Computed values

r²SCAN gives Mg$_{8}$Au$_{3}$Sn$_{2}$ in Cmmm, orthorhombic a mean net atomic charge of Mg from Bader analysis of 1.53 e, a mean net atomic charge of Au from Bader analysis of -2.32 e and a mean net atomic charge of Sn from Bader analysis of -2.63 e.
r²SCAN gives Ba6Sr16Ca7 in I4/mmm a net spin moment of 0.00 Bohr magnetons per atom.
r²SCAN gives La$_{2}$Ni$_{4}$BiAs$_{3}$ in P$\bar{4}$m2, tetragonal an electron occupation of the 5d subshell per lanthanum atom of 2.3, an electron occupation of the 4f subshell per lanthanum atom of 0.2, an occupied La 4f band centre relative to E$_{F}$ of -1.85 eV, an electron occupation of the 3d subshell per nickel atom of 8.9, an occupied Ni 3d band centre relative to E$_{F}$ of -1.86 eV and an electron occupation of the 6s subshell per bismuth atom of 1.7.
r2SCAN+rVV10 predicts that C$_{11}$H$_{17}$Cl$_{3}$O$_{4}$ in P2$_{1}$, monoclinic has an electron occupation of the 2p subshell per carbon atom of 2.7, a carbon 2p band centre (filled states only, valence band top at zero) of -4.39 eV, an electron occupation of the 1s subshell per hydrogen atom of 0.7, a hydrogen 1s band centre (filled states only, valence band top at zero) of -4.73 eV, an electron occupation of the 2p subshell per oxygen atom of 4.7 and an oxygen 2p band centre (filled states only, valence band top at zero) of -3.26 eV.
r2SCAN+rVV10 predicts that C$_{10}$H$_{8}$ClMnN$_{3}$O$_{2}$ in P$\bar{1}$, triclinic has a hole effective mass at 11° from the b axis of 28 mₑ.
r2SCAN shifted to the HSE06 gap gives Ba$_{2}$EuSbO$_{6}$ in Fm$\bar{3}$m, cubic a refractive index extrapolated to infinite wavelength of 1.86, an ε$_{∞}$ of 3.47, an index of refraction n for 589 nm light of 1.89, a constringence of 43, a direct absorption onset at α = 1 μm⁻¹ of 3.75 eV and a computed absorption threshold measured from the band-gap energy of 0.15 eV.
r2SCAN shifted to the HSE06 gap gives K$_{6}$(SeO$_{5}$)(SeO$_{4}$) in P4$_{1}$2$_{1}$2, tetragonal a refractive index extrapolated to infinite wavelength of 1.63, an ε$_{∞}$ of 2.65, an index of refraction n for 589 nm light of 1.64, a long-wavelength refractive-index anisotropy of 0.009, an optical anisotropy Δn (589 nm) of 0.010 and a constringence of 49.
r2SCAN shifted to the HSE06 gap gives Na2CuSbS3 in P21/c a computed absorption threshold measured from the band-gap energy of 0.00 eV, a direct absorption onset at α = 10 μm⁻¹ of 2.34 eV, an α$_{direct}$ at λ = 589 nm of 0.00 per μm and a theoretical maximum power conversion efficiency of a 0.5 μm thick solar cell from direct absorption of 19.9 %.
r2SCAN with spin–orbit coupling predicts that CsMg$_{4}$AsP$_{2}$ in P4/mmm, tetragonal has a r2SCAN gap with SOC of 1.56 eV.
r2SCAN+rVV10 shifted to the HSE06 gap predicts that Li2NpPuBr8 in P-1 has a refractive index extrapolated to infinite wavelength of 1.86, an ε$_{∞}$ of 3.46, an index of refraction n for 589 nm light of 1.92, a long-wavelength refractive-index anisotropy of 0.100, an optical anisotropy Δn (589 nm) of 0.149 and a direct absorption onset at α = 1 μm⁻¹ of 2.66 eV.
r²SCAN predicts that LaMg$_{2}$AuSn in I4mm, tetragonal has a density of states at the Fermi energy including spin-orbit interaction of 0.38 per eV per atom.
r²SCAN predicts that CaNiCuGe$_{2}$ in I$\bar{4}$m2, tetragonal has a plasma frequency of 5.58 eV, a root-mean-square Fermi velocity of 6.33 ×10⁵ m/s, a figure of merit ρ$_{0λ}$ of 10.6 ×10⁻¹⁶ Ω m², a smallest principal plasma frequency of 5.36 eV, a maximum plasma energy ħω_p of 5.99 eV and a ρ$_{0λ}$ along the best axis of 10.4 ×10⁻¹⁶ Ω m².
r2SCAN+rVV10 predicts that C$_{5}$H$_{10}$BrN$_{3}$O in P$\bar{1}$, triclinic has a shear modulus of elasticity of 3.8 GPa, an E of 10.4 GPa, a Poisson's ratio ν of 0.37, a volumetric mass density of 1.78 g/cc, a bulk modulus of 12.7 GPa and a universal anisotropic index of 8.5.
r²SCAN gives ScMg2Rh in Cmcm a mean net atomic charge of Sc from Bader analysis of 1.41 e, a mean net atomic charge of Mg from Bader analysis of 1.20 e and a mean net atomic charge of Rh from Bader analysis of -3.82 e.
r²SCAN gives ScTiPd$_{4}$ in Cmcm, orthorhombic a plasma frequency of 3.26 eV, a root-mean-square Fermi velocity of 3.49 ×10⁵ m/s, a figure of merit ρ$_{0λ}$ of 17.4 ×10⁻¹⁶ Ω m², a smallest principal plasma frequency of 2.23 eV, a maximum plasma energy ħω_p of 4.30 eV and a ρ$_{0λ}$ along the best axis of 10.4 ×10⁻¹⁶ Ω m².
r2SCAN+rVV10 predicts that Rb$_{2}$NiMnSe$_{4}$ in Fddd, orthorhombic has an average Bader volume of Rb of 28.1 Å3, an average Bader volume of Ni of 13.3 Å3, an average Bader volume of Mn of 12.5 Å3 and an average Bader volume of Se of 36.2 Å3.